cubic AgFe₄MnSe₈ (F4̄3m) was studied in r²SCAN (remark: not the ground state), where its atomic volume equals 21.0 A^3/atom.